{"formula": "gas-phase reaction SbH2(SH) → SbH2 + SH", "xc": "PBE0-D3(BJ)", "Sb-S distance to the leaving ligand in the reactant [Å]": 2.426, "total Wiberg-Mayer bond order to the leaving ligand": 0.96, "relaxed force constant of the bond that breaks [N/m]": 186, "Bader charge on the leaving ligand in the reactant [e]": -0.41, "electronic dissociation energy to unrelaxed fragments [kJ/mol]": 263}